compound	space group	case	method	remark	result
BaIr₂BP	I4mm	Ga_B, 1 out of 5	TM	-	near-Fermi-level density of states (DOS, window half-width ≈ 0.4 eV) 0.282 states/eV per atom
intermetallic V₂Ir₉Ni	P4/mmm	neutral Va_Ir (site 2 of 4), 48 atoms per supercell, pure elements as reference	mBEEF	doubtful: it includes the strain energy of another functional's geometry	ΔEf 3.5 eV
La₅P₄S	C2/m	Se_P (site 1 of 2), 1 out of 12	SG4	doubtful: it includes the strain energy of another functional's geometry	substitutional energy -1.2 eV
φ-AgIn₂	-	Ru_In, 6.25% Ru doping	r2SCAN	-	unit-cell parameter a 6.841 Å; c-axis length 5.698 Å; mean distance between the dopant and its 15 nearest neighbours 3.346 Å; atomic volume change ΔΩ/Ω0 -1.154 %
Cd3Al2GaAs3Se3	Cm	-	r²SCAN+D4	-	electron band mass 0.10 mₑ
intermetallic Sc₃Rh₂In₃	P6̄2m	-	r²SCAN+SOC	-	near-Fermi-level density of states (DOS, window half-width ≈ 0.2 eV) 0.628 states/eV per atom
Co2Al3Ga	Pn-3m	-	WC	doubtful: it includes the strain energy of another functional's geometry	mixing energy relative to CoAl₂ and CoGa₂ in the Fm3̄m structure -1.820 meV atom⁻¹
vanadium iron silicide (V₂Fe₃Si)	P6₃/mmc	(101̄0) surface, film 12.0 angstroms in thickness	MACE-MPA-0 (machine-learned potential)	-	specific surface energy 2.7 J m⁻²
intermetallic W₂Co(100) slab	I4/mcm	film 11.8 angstroms in thickness	PBEsol	-	electron work function 4.5 eV
hafnium telluride (Hf₅Te₄)	I4/m	-	mBEEF	-	near-Fermi-level density of states (DOS, window half-width ≈ 0.4 eV) 0.562 states/eV per atom
VSiSb	P4/nmm	(100) surface, 7.0 Å film	r²SCAN+rVV10	-	net magnetization 0.3 μB/atom
intermetallic CrRh₂Co(100) slab	I4/mmm	film 3.7 angstroms in thickness	HSE06	-	electron work function 4.4 eV